First-principles data

DFT (r2SCAN) run on BaSrZr₂O₆ (P4/mmm) (remark: doubtful: it includes the strain energy of another functional's geometry) finished: formation energy referenced to the Pm3̄m phases of BaZrO₃ and SrZrO₃ = 1.488 meV/atom